With r2SCAN meta-GGA, we obtain for Cs₃K₂OsO₆ (C2/m, #12) a mean spins with what they induce (Os) of 0.98 μB.

With r2SCAN+U, we obtain for CuCoP₂O₇ (P1, #1) a mean spins with what they induce (Cu) of 1 μB and a mean spins with what they induce (Co) of 3 μB.

Calculations on Ba2ThTcO6 (Fm-3m) with r2SCAN meta-GGA yield a mean spins with what they induce (Tc) of 2.95 μB.

With r2SCAN meta-GGA, we obtain for NiGa₂Se₄ (P3̄m1, #164) a mean spins with what they induce (Ni) of 1.81 μB.

With r2SCAN+U, we obtain for Li₂VF₆ (P4₂/mnm, #136) a mean spins with what they induce (V) of 1 μB.

Calculations on La2ZnVO6 (P21/c) with r2SCAN+U yield a mean spins with what they induce (V) of 1 μB.

With r2SCAN+U, we obtain for FeSn₃(PO₄)₆ (R3, #146) a mean spins with what they induce (Fe) of 8 μB.

Calculations on CdZnMnTe₃ (Imm2, #44) with r2SCAN meta-GGA yield a mean spins with what they induce (Mn) of 4.88 μB.